DFT results

m-ZrO₂, C_O–Hf_Zr center, charge +1, spin 1/2, on the O site with 3 Zr at a mean 2.09 Å, about C1 symmetry, nucleus: Zr with 7 O at 2.04 to 2.29 Å, 3.15 Å from the atom with the most spin
functional: PBEsol on HSE06 geometries
e²qQ/h (⁹¹Zr): -27.0 MHz
integrated spin magnetization in the atom's Voronoi volume: 0.015 electrons